According to DFT-r2SCAN, Sr3Au4Al4 (space group No. 71) has a real part of the dielectric constant at a wavelength of 633 nm of -4.2 and an imaginary relative permittivity (2nk) at 633 nm of 13. At the DFT-r2SCAN level, Ca3Pt4Ga4 (space group No. 217) shows a real part of the dielectric constant at a wavelength of 633 nm of -5.5 and an imaginary relative permittivity (2nk) at 633 nm of 12. According to DFT-r2SCAN, YMg3Ir (space group No. 11) has a real part of the dielectric constant at a wavelength of 633 nm of -7.5 and an imaginary relative permittivity (2nk) at 633 nm of 15. According to DFT-r2SCAN, Sr2Au6ZnSn (space group No. 12) has a real part of the dielectric constant at a wavelength of 633 nm of -11 and an imaginary relative permittivity (2nk) at 633 nm of 15.